Crystal & Space group & System & Theory & Remark & Result \\
\hline
Pt₄Ni₅ & No. 139 & (100)-oriented surface, slab thickness = 11.7 Å & DFT (PBEsol) & - & work function 4.96 eV \\
Zn₃Cd₂S₃Se₂ & No. 71 & - & DFT (PBEsol) & - & ΔHf -0.47 eV atom⁻¹ \\
Ca₂Pd₂In₃ & - & thin (110)-oriented layer, thickness t ≈ 8 Å (ordered-cell indices), Sr substitution at the outermost Ca sites & hybrid DFT (HSE06) & - & calculated Eg 0.00 eV \\
A15 Ta₃Au & No. 223 & - & r2SCAN+rVV10 & - & density of states within about 0.4 eV of the Fermi energy 1.069 states/eV per atom \\
Ga₈Te₅SeS₂ & No. 6 & - & PET-OMAD-S+D3(BJ) (machine-learned potential) & - & ΔHf -0.37 eV atom⁻¹ \\
Pb₃Ga₃Ge₂SbO₁₄ & No. 150 & neutral Sb antisite on the Ga site (Sb_Ga), supercell size: 46 atoms, reference: pure elements & rSCAN & doubtful: it includes the strain energy of another functional's geometry & energy of formation 2.84 eV \\
SrMg6Ag2 & P4/mmm & Y substituting for Sr, 1 in 4 & OFR2 & - & energy of substitution 0.21 eV \\
β1-Ni₃Si & - & - & hybrid DFT (HSE06) & - & density of states within about 0.4 eV of the Fermi energy 0.407 states/eV per atom \\
Co2AgSb4 & C2/m & - & PBEsol+DMFT & - & max. long-lived d moment (PM state) 0.112 μ_B; maximum equal-time d-shell moment 1.340 μ_B; mass enhancement m*/m 1.204 \\
A15 Nb₃In & - & vanadium replacing In, 12.5% V substitution & DFT (r2SCAN) & - & density of states within about 0.4 eV of the Fermi energy 1.134 states/eV per atom \\
AlB2-type TiB₂ & No. 191 & S replacing B (S_B), 1-in-16 replacement & rev-vdW-DF2 & - & density of states within about 0.4 eV of the Fermi energy 0.281 states/eV per atom \\
Cr₂TaNbC₄ & No. 166 & (11-20)-oriented surface, slab thickness = 4.6 Å & DFT (r2SCAN) & - & work function 4.37 eV \\